Calculated properties

crystal	symmetry	theory	formation energy [eV atom⁻¹]
tetragonal AlNiP	P4/nmm	DFT-HSE06	-0.53
SrCa5Ge2O2	I4/mmm	r2SCAN+rVV10	-1.74
WPd2In	P4/mmm	DFT-HSE06	-0.16
HfCuNi	I4mm	DFT-PBEsol	-0.35